First-principles data

C26H18Se2 (P-1)
functional: DFT (LDA)
remark: doubtful
m<sub>h</sub>* (harmonic average over directions): 4.392 m_0

tetragonal Rb<sub>2</sub>PtF<sub>5</sub> (P4/mmm, No. 123)
functional: PET-MAD-S 1.6 (machine-learned potential)
c<sub>44</sub>: 7.80 GPa
Hill-averaged Poisson ratio: 0.284
v<sub>L</sub> (polycrystal): 3.044 km s⁻¹
v<sub>t</sub> (polycrystal): 1.671 km s⁻¹
θ<sub>D</sub> from the mean sound velocity: 205.8 K